compound, space group, system, method, remark, result
orthorhombic Si11 Sn1, C222, "+1.5% biaxial strain parallel to (001), zero out-of-plane strain", GFN1-xTB (tight binding), -, "density of states within about 0.4 eV of the Fermi level 0.516 states/eV per atom; energy relative to the unstrained cell 6.533 meV/atom; mean in-plane stress, positive in tension 3.845 GPa"
scheelite HfGeO4, -, -, PBEsol, doubtful, hole mass (harmonic mean over directions) 1.341 m_e
TeSe, P4/mmm, "-2.25% uniaxial strain along [110], other dimensions held", PBEsol, -, lowest optical phonon at the zone centre (negative if imaginary) 87.23 cm⁻¹
hexagonal Re1 Se4 W1, P-6m2, -, r²SCAN+rVV10, -, net moment 0.16 μB/atom